Calculated properties

| formula | case | functional | remark | removal energy (at the easiest site found, with any ligands taken from the surface) [eV] |
|---|---|---|---|---|
| Si(100)-(2×1), with one H on each dimer atom, after replacing 5.1 H per nm² by I | removal of one surface atom as SiI4(g), 1.18 nm² cell | RPBE//r2SCAN+rVV10 | not checked against measurements; an upper bound | 4.78 |
| α-SiO2(0001) (quartz, bare siloxane termination + 3.5 adsorbed HCl per nm²) | removal of one surface atom as H2O(g), periodic surface cell, 1.44 nm² in area | rev-vdW-DF2//r2SCAN+rVV10 | not checked against measurements; a rebuilt layer, which a real surface needn't reach; an upper bound | 1.25 |